| crystal | symmetry | case | functional | remark | result |
|---|---|---|---|---|---|
| α-SnO | #129 | +1.2% [110] uniaxial strain | HSE06+D3(BJ) | - | ΔE vs. the undeformed cell 1.438 meV per atom; stress along the uniaxial loading direction (positive for tension) 2.356 GPa |
| Sn$_{2}$SrSe$_{3}$ | #71 | uniaxial [010] strain of +2.4%, laterally clamped | PET-OMAD-S (machine-learned potential) | - | ΔE vs. the undeformed cell 5.539 meV per atom; stress along the uniaxial loading direction (positive for tension) 2.560 GPa |
| CoFe$_{3}$ | #71 | ε$_{biax}$ = +3% in the (010) plane | MEAM (force field) | - | ΔE vs. the undeformed cell 22.44 meV per atom; average in-plane normal stress (+ tensile, − compressive) 9.628 GPa |
| MnNi2 | P21/m | -3% uniaxial strain along [100] | MEAM (force field) | - | ΔE vs. the undeformed cell 7.436 meV per atom; stress along the uniaxial loading direction (positive for tension) -7.300 GPa |
| ZnHg$_{2}$Cd$_{2}$Se$_{3}$S$_{2}$ | #8 | ε$_{biax}$ = +1% in the (100) plane | Stillinger-Weber (force field) | - | ΔE vs. the undeformed cell 1.712 meV per atom; average in-plane normal stress (+ tensile, − compressive) 1.066 GPa |
| Al$_{5}$NiCo$_{2}$ | #107 | +2.4% [100] uniaxial strain | EAM (force field) | - | ΔE vs. the undeformed cell 4.395 meV per atom; stress along the uniaxial loading direction (positive for tension) 4.719 GPa |
| MnFe2Ni | P4/mmm | +0.8% biaxial strain in the (001) plane | r²SCAN | doubtful | ΔE vs. the undeformed cell 0.562 meV per atom; average in-plane normal stress (+ tensile, − compressive) 0.906 GPa |
| Ni$_{3}$Co | #187 | ε$_{biax}$ = +0.5% in the (0001) plane | MEAM (force field) | - | ΔE vs. the undeformed cell 0.673 meV per atom; average in-plane normal stress (+ tensile, − compressive) 1.942 GPa |
| Lu2Sc6SbAs7 | Imm2 | +2% uniaxial strain along [010], other dimensions held | GGA-PBEsol | - | ΔE vs. the undeformed cell 4.486 meV per atom; stress along the uniaxial loading direction (positive for tension) 3.515 GPa |
| ULi$_{6}$O$_{6}$ | #166 | +1% [1$\bar{1}$00] uniaxial strain | GGA-PBEsol | - | ΔE vs. the undeformed cell 0.352 meV per atom; stress along the uniaxial loading direction (positive for tension) 1.003 GPa |
| SiO2 | P6222 | +1.6% uniaxial strain along [0001], other dimensions held | r²SCAN | - | ΔE vs. the undeformed cell 1.964 meV per atom; stress along the uniaxial loading direction (positive for tension) 3.329 GPa |
| C$_{18}$H$_{12}$F$_{4}$ | #2 | +1% [010] uniaxial strain | r2SCAN+D3(BJ) | - | ΔE vs. the undeformed cell 0.073 meV per atom; stress along the uniaxial loading direction (positive for tension) 0.068 GPa |
| Ag$_{5}$Cu | #65 | ε$_{biax}$ = -1.5% in the (001) plane | EAM (force field) | - | ΔE vs. the undeformed cell 2.142 meV per atom; average in-plane normal stress (+ tensile, − compressive) -1.532 GPa |
| AlNb$_{2}$N | #194 | ε$_{biax}$ = +2.4% in the (10$\bar{1}$0) plane | MACE-MPA-0 (machine-learned potential) | - | ΔE vs. the undeformed cell 10.90 meV per atom; average in-plane normal stress (+ tensile, − compressive) 5.377 GPa |
| GeBi6Te10 | R-3m | -3.6% biaxial strain in the (0001) plane | GFN1-xTB (tight binding) | - | ΔE vs. the undeformed cell 12.13 meV per atom; average in-plane normal stress (+ tensile, − compressive) -1.882 GPa |
| CH$_{3}$F$_{2}$NOS | #2 | ε$_{biax}$ = -2% in the (100) plane | r2SCAN+D4 | - | ΔE vs. the undeformed cell 0.510 meV per atom; average in-plane normal stress (+ tensile, − compressive) -0.360 GPa |
| Pt$_{2}$Ge$_{2}$TeSe | #4 | -2% [010] uniaxial strain | GGA-PBEsol | - | ΔE vs. the undeformed cell 5.610 meV per atom; stress along the uniaxial loading direction (positive for tension) -4.558 GPa |
| FeB | #187 | uniaxial [1$\bar{1}$00] strain of +1.5%, laterally clamped | MACE-MPA-0 (machine-learned potential) | - | ΔE vs. the undeformed cell 2.149 meV per atom; stress along the uniaxial loading direction (positive for tension) 5.345 GPa |
| Ru$_{2}$Y$_{2}$O$_{7}$ pyrochlore | - | uniaxial [001] strain of -1.5%, laterally clamped | PET-OMat-S (machine-learned potential) | - | ΔE vs. the undeformed cell 2.594 meV per atom; stress along the uniaxial loading direction (positive for tension) -4.657 GPa |
| Hf2Co3Ni4 | C2/m | -1.6% biaxial strain in the (010) plane | SevenNet-l3i5 (machine-learned potential) | - | ΔE vs. the undeformed cell 5.717 meV per atom; average in-plane normal stress (+ tensile, − compressive) -4.490 GPa |
| BiTi$_{7}$ | #139 | ε$_{biax}$ = -1.5% in the (110) plane | MACE-MPA-0 (machine-learned potential) | - | ΔE vs. the undeformed cell 5.893 meV per atom; average in-plane normal stress (+ tensile, − compressive) -3.552 GPa |
| Zn$_{7}$Ta | #225 | uniaxial [111] strain of +3%, laterally clamped | GGA-PBEsol | doubtful | ΔE vs. the undeformed cell 5.360 meV per atom |
| Pt$_{3}$Rb$_{2}$S$_{4}$ | #69 | -3% biaxial strain parallel to (001), zero out-of-plane strain | GGA-PBEsol | - | ΔE vs. the undeformed cell 15.74 meV per atom; average in-plane normal stress (+ tensile, − compressive) -3.473 GPa |
| IrRbCsCl$_{4}$Br$_{2}$ | #119 | ε$_{biax}$ = +1.2% in the (001) plane | MACE-MPA-0 (machine-learned potential) | - | ΔE vs. the undeformed cell 0.513 meV per atom; average in-plane normal stress (+ tensile, − compressive) 0.200 GPa |
| AlZnY | #194 | ε$_{biax}$ = -2.4% in the (0001) plane | SG4 | - | ΔE vs. the undeformed cell 11.30 meV per atom; average in-plane normal stress (+ tensile, − compressive) -4.136 GPa |
| Cd$_{2}$SrK$_{2}$Te$_{4}$ | #12 | ε$_{biax}$ = -2.4% in the (010) plane | GGA-PBEsol | - | ΔE vs. the undeformed cell 5.421 meV per atom; average in-plane normal stress (+ tensile, − compressive) -0.978 GPa |
| Sc$_{4}$PAsBi$_{2}$ | #10 | ε$_{biax}$ = -3% in the (010) plane | MACE-MPA-0 (machine-learned potential) | - | ΔE vs. the undeformed cell 19.04 meV per atom; average in-plane normal stress (+ tensile, − compressive) -4.641 GPa |
| Ba3Ga2Ge2 | Immm | +2.4% biaxial strain in the (001) plane, other dimensions held | MACE-MPA-0 (machine-learned potential) | - | ΔE vs. the undeformed cell 8.609 meV per atom; average in-plane normal stress (+ tensile, − compressive) 1.723 GPa |
| Al$_{2}$Cr$_{3}$NbC$_{2}$ | #156 | ε$_{biax}$ = -3% in the (0001) plane | HISS | - | ΔE vs. the undeformed cell 30.27 meV per atom; average in-plane normal stress (+ tensile, − compressive) -14.60 GPa |
| WMoCa$_{6}$O$_{12}$ | #148 | +2% [11$\bar{2}$0] uniaxial strain | PET-OMAD-S (machine-learned potential) | - | ΔE vs. the undeformed cell 2.359 meV per atom; stress along the uniaxial loading direction (positive for tension) 2.815 GPa |
| Al$_{3}$Ga$_{3}$P$_{4}$N$_{2}$ | #156 | ε$_{biax}$ = -1.2% in the (11$\bar{2}$0) plane | GGA-PBEsol | - | ΔE vs. the undeformed cell 3.249 meV per atom; average in-plane normal stress (+ tensile, − compressive) -2.660 GPa |
| AlGaSe$_{2}$ | #187 | -3% biaxial strain parallel to (0001), zero out-of-plane strain | MACE-MPA-0+D3(BJ) (machine-learned potential) | - | ΔE vs. the undeformed cell 19.40 meV per atom; average in-plane normal stress (+ tensile, − compressive) -4.644 GPa |